crystal; space group; case; theory; result
Be1 Te2 Zn1; P-4m2; -; r2SCAN meta-GGA; "shear modulus 32 GPa; Young's modulus 81 GPa"
Au2 Pt1; P-3m1; -; r2SCAN meta-GGA; "density 19.56 g/cm³; energy above competing phases 12 meV/atom; cohesive energy 4.16 eV/atom; states at Fermi level 0.41 per eV per atom"
Cu2WO4; P-1; -; r2SCAN+U+rVV10; "density 7.31 g/cm³; energy above competing phases 65 meV/atom"
chromium(III) borate (CrBO3); R-3c; -; r2SCAN meta-GGA; "largest atomic moment 2.44 μB; magnetisation 0.00 T; lead of parallel spins over the best other order -3 meV per magnetic atom"
Li1 Ni1 Sr1; P-62m; -; r2SCAN meta-GGA; calculated band gap 0.00 eV
Bi1 Cu1 S1; Pnma; -; revTPSS; formation energy -0.05 eV per atom
La2 O6 Pd1 Zn1; P2_1/c; -; HSE06 hybrid DFT; formation energy -2.24 eV per atom
Rb2MgHfO2F4; P4/mmm; (201) surface; r2SCAN meta-GGA; surface energy 0.92 J/m²